When a Ti8N5(0 0 1) slab (P-4m2) is calculated with r²SCAN, the E_surf is 1.82 J m⁻².

We ran r2SCAN+rVV10 on an Al4AsP3(20-23) slab (P6_3mc) and found that its E_surf is 1.24 J m⁻².